freestanding (001)-oriented monoclinic Hf0.5Zr0.5O2 (P21/c) thin film with a thickness of 6 cation layers, Hf/Zr in alternate layers, double-sided adsorption, 1 HCl per side, cell area 27 Å² by r²SCAN+rVV10 (remark: not checked against measurements; sensitive to the arrangement of H) → mean bond length of Cl bound to 1 cation (at the face with the lower vacuum level) 2.47 Å, mean Bader charge of Cl bound to 1 cation (at the face with the lower vacuum level) -0.70 e, average M–O_2c bond length at the lower-vacuum-level surface 1.97 Å, mean Bader (AIM) charge per O atom bonded to 2 cations at the face whose vacuum level lies lower -1.25 e, average M–O_3c bond length at the lower-vacuum-level surface 2.07 Å, mean Bader (AIM) charge per O atom bonded to 3 cations at the face whose vacuum level lies lower -1.29 e
β-Ga2O3(001) slab in vacuum (6 cation layers, bulk space group C2/m), indexed with a = 12.2 Å, b = 3.0 Å, c = 5.8 Å, (2×1) slab, each surface with 2 adsorbed HCl per 37 Å² by r²SCAN+rVV10 (remark: not checked against measurements) → bond length averaged over surface chlorine atoms attached to 1 cation 2.16 Å, average Bader charge of surface Cl bonded to 1 cation -0.58 e, average surface M–O_3c bond length 1.86 Å, mean Bader charge q_B of μ_3-O at the surface -1.29 e, average surface M–O_4c bond length 2.01 Å, mean Bader charge q_B of μ_4-O at the surface -1.31 e
freestanding (110)-oriented monoclinic HfO2 (P21/c) thin film with a thickness of 8 cation layers, 38 Å² surface cell, 3 HCl added to each of the top and bottom faces by r²SCAN+rVV10 (remark: not checked against measurements; some molecules are loosely bound and turn easily; sensitive to the arrangement of H) → mean bond length of Cl bound to 1 cation (at the face with the higher vacuum level) 2.49 Å, mean Bader charge of Cl bound to 1 cation (at the face with the higher vacuum level) -0.66 e, average bond length d_avg of Cl coordinated to 2 metal atoms at the surface with higher E_vac 2.56 Å, ⟨q_Bader⟩ of Cl bound to 2 cations at the higher-E_vac surface -0.67 e, average bond length d_avg of O coordinated to 3 metal atoms at the surface with higher E_vac 2.07 Å, ⟨q_Bader⟩ of O bound to 3 cations at the higher-E_vac surface -1.28 e
freestanding (100)-oriented monoclinic ZrO2 (P21/c) thin film with a thickness of 6 cation layers, 28 Å² surface cell, 1 HCl added to each of the top and bottom faces by r²SCAN+rVV10 (remark: not checked against measurements) → bond length averaged over surface chlorine atoms attached to 1 cation 2.48 Å, average Bader charge of surface Cl bonded to 1 cation -0.67 e, average surface M–O_2c bond length 1.95 Å, mean Bader charge q_B of μ_2-O at the surface -1.18 e, average surface M–O_4c bond length 2.22 Å, mean Bader charge q_B of μ_4-O at the surface -1.38 e